Calculated properties

At the rev-vdW-DF2 level, a neutral gallium-site vacancy in ScGaN₂ (C2/m, no. 12) (32-atom cell) shows a calculated largest energy gap near the Fermi level of 1.416 eV and a calculated energy gap between occupied and unoccupied states of 0.000 eV.

According to r2SCAN+D3(BJ), Na₄CdAs₂ (R3̄m, no. 166) (remark: doubtful: it includes the strain energy of another functional's geometry) has a ΔHf of -0.50 eV atom⁻¹.

According to DFT (PBEsol), the Fe₃Ge₂(101̄1) surface (R3̄m, no. 166) (8.3 Å film) has an electronic DOS in a window of about ±0.2 eV centered on the Fermi energy of 0.699 states/eV per atom, a spin polarisation in the vicinity of the Fermi level of -3.67 % and a highest spin moment of any atom of 2.150 Bohr magnetons.

According to r2SCAN meta-GGA, a neutral Pd vacancy (11-fold site) in Pd5AgSn3 (P63/mcm) (36-atom cell) has an electronic DOS in a window of about ±0.4 eV centered on the Fermi energy of 0.340 states/eV per atom.

At the HSE06 hybrid DFT level, neutral antisite manganese on the scandium sublattice in Sc₂MnNi₂ (C2/m, no. 12) (30-atom cell) shows an electronic DOS in a window of about ±0.4 eV centered on the Fermi energy of 0.468 states/eV per atom, a spin polarisation in the vicinity of the Fermi level of 0.07 %, a M_tot per cell of 4.252 Bohr magnetons and a highest spin moment of any atom of 4.432 Bohr magnetons.

At the HSE06 hybrid DFT level, a neutral Sb interstitial in In3GaSb4 (C2) (24-atom cell, from the pure elements) (remark: doubtful: it includes the strain energy of another functional's geometry) shows a formation energy of 1.08 eV.

According to vdW-DF2, Au substituting for Nb in fergusonite LaNbO4 (C2/c) (1 in 4) (remark: doubtful: it includes the strain energy of another functional's geometry) has a substitutional energy of 13.23 eV.

At the HSEsol+SOC level, the In₃Al₂As₄Sb(010) surface (Imm2, no. 44) (4.3 Å film) shows an ionisation energy of 5.19 eV.

According to DFT (PBEsol), the (001) surface of MgRhZn (I4/mmm) (20.4 Å film) has a work function φ of 3.83 eV.

At the TM level, a cadmium-on-palladium substitution (next to 7 Ga, 1 Hf and 6 Pd) in HfPd₃Ga₂ (P3̄m1, no. 164) (1 in 18) (remark: doubtful: it includes the strain energy of another functional's geometry) shows a substitutional energy of 1.60 eV.

At the DFT (PBEsol) level, Nb₂Ru₇Al₅ (P2/m, no. 10) (remark: doubtful: the average over energy may be far from the value at the Fermi level itself, and can even change the other way) shows an electronic DOS in a window of about ±0.4 eV centered on the Fermi energy of 0.520 states/eV per atom.

At the vdW-DF3-opt2 level, the Sc₆Sn₂N(111) surface (Fm3̄m, no. 225) (20.5 Å film) shows a work function φ of 3.98 eV.

According to r2SCAN meta-GGA, the ScPdSi(001) surface (Pnma, no. 62) (14.9 Å film) has an electronic DOS in a window of about ±0.2 eV centered on the Fermi energy of 0.666 states/eV per atom.

At the v2-sregTM level, the Ti₂AgAl₃(010) surface (Cmmm, no. 65) (12.4 Å film) shows a work function φ of 4.21 eV.

According to BLYP, Sr4TaTi3O12 (Im-3m) has an electronic DOS in a window of about ±0.4 eV centered on the Fermi energy of 0.175 states/eV per atom.

At the HSE06 hybrid DFT level, SrAu₂Ge₂ (Cmme, no. 67) shows an electronic DOS in a window of about ±0.4 eV centered on the Fermi energy of 0.335 states/eV per atom.

According to TM, a 2D form of WMoS₃Se (remark: doubtful) has a conduction band minimum below the vacuum level of 3.90 eV.

According to r2SCAN+D3(BJ)-ATM+SOC, the SrPtCuAl₅(010) surface (Imm2, no. 44) (18.2 Å film) has an electronic DOS in a window of about ±0.2 eV centered on the Fermi energy of 0.289 states/eV per atom.

At the r2SCAN meta-GGA level, a cadmium-on-hafnium substitution in rocksalt hafnium mononitride (3.7% Cd) shows a lattice constant a of 4.533 Å, an average distance from the dopant site to its 6 nearest neighbors of 2.337 Å and a relative change in mean atomic volume of 0.529 %.

At the rev-vdW-DF2 level, the Ta₁₀Nb(001) surface (C2/m, no. 12) (14.2 Å film) shows a work function φ of 3.98 eV.

At the r2SCAN meta-GGA level, the Pb₅S₂SeTe₂(010) surface (C2/m, no. 12) (8.7 Å film) shows a calculated band gap of 1.38 eV.

At the DFT (PBEsol) level, the lithium azide(112̄0) surface (R3̄m, no. 166) (9.7 Å film) shows an ionisation energy of 5.97 eV.

According to HSE06 hybrid DFT, a nitrogen-on-oxygen substitution (site 4 of 6) in CdZn₂O₃ (Pm, no. 6) (4.17% N) has a calculated largest energy gap near the Fermi level of 1.522 eV, a calculated energy gap between occupied and unoccupied states of 1.522 eV, a M_tot per cell of 1 Bohr magnetons and a highest spin moment of any atom of 0.640 Bohr magnetons.

According to r2SCAN meta-GGA, ScZnGa₅ (P4/mmm, no. 123) has an electronic DOS in a window of about ±0.4 eV centered on the Fermi energy of 0.330 states/eV per atom.